Pb2ZrS4 in I4/mmm
functional: r2SCAN+rVV10
E_form: -0.97 eV per atom

BiF4O2Ta in I-4m2
functional: r²SCAN
E_form: -2.83 eV per atom

SSi3Zr5 in P6_3/mcm
functional: r²SCAN
E_form: -1.11 eV per atom

ErNb4C5 in P-1
functional: r²SCAN
E_form: -0.63 eV per atom

GePdS3 in C2/m
functional: rev-vdW-DF2
E_form: -0.38 eV per atom

As2KZn2 in P-3m1
functional: r2SCAN+rVV10
E_form: -0.39 eV per atom

BeC4O4 in I-4
functional: r²SCAN
E_form: -1.02 eV per atom

alpha-AlBO4Pb
functional: r²SCAN
E_form: -2.53 eV per atom

PdSiS3 in Pmma
functional: HSE06
E_form: -0.66 eV per atom

Ga in Fm-3m
functional: r²SCAN
E_form: 0.14 eV per atom

LiPS4Zn in I-4
functional: r2SCAN+rVV10
E_form: -0.79 eV per atom

As2Be in C222_1
functional: r²SCAN
E_form: -0.18 eV per atom

In2Se2Ta in R3m
functional: rev-vdW-DF2
E_form: -0.52 eV per atom

HgZn2 in Cmmm
functional: r²SCAN
E_form: 0.15 eV per atom

Hg2PbPd5 in P4/mmm
functional: r²SCAN
E_form: -0.26 eV per atom

Li5NbO5 in C2/m
functional: r2SCAN+rVV10
E_form: -2.48 eV per atom

ferroelectric RDP (H2O4PRb)
functional: r²SCAN
E_form: -1.96 eV per atom
experiment: H2O4PRb (I-42d): formation enthalpy = -1562.9 kJ/mol (298 K)

ThHfZr2N4 in R3m
functional: r2SCAN+rVV10
E_form: -1.95 eV per atom

Ag2BaMg2 in I4/mmm
functional: r²SCAN
E_form: -0.21 eV per atom

HgNa2Sn in P6_3/mmc
functional: r²SCAN
E_form: -0.29 eV per atom

LiIr4Pt2Cu in P3m1
functional: r²SCAN
E_form: -0.14 eV per atom

Ca2MgNi3N3 in P-62m
functional: r²SCAN
E_form: -0.53 eV per atom

InNa2O4Sc in R-3m
functional: r2SCAN+rVV10
E_form: -2.54 eV per atom

CdGeHgSe4 in I-4
functional: r2SCAN+rVV10
E_form: -0.42 eV per atom

AuPbSe in P2_13
functional: r²SCAN
E_form: -0.27 eV per atom

Re2N in P63/mmc
functional: r²SCAN
E_form: -0.05 eV per atom
experiment: Re2N (phase not stated): formation enthalpy = 4.1 kJ/mol (298 K)

Ga3Ni2Pt in Cmmm
functional: r²SCAN
E_form: -0.49 eV per atom

KTh2Nb3O12 in C2/c
functional: r²SCAN
E_form: -3.29 eV per atom

Bi2F7Rb in Pmmn
functional: PBEsol
E_form: -2.52 eV per atom

HgO2Ti in Pmmn
functional: r2SCAN+rVV10
E_form: -2.44 eV per atom

CuNaS3Ti in Pnma
functional: r²SCAN
E_form: -1.25 eV per atom

InO in Fm-3m
functional: r²SCAN
E_form: -1.37 eV per atom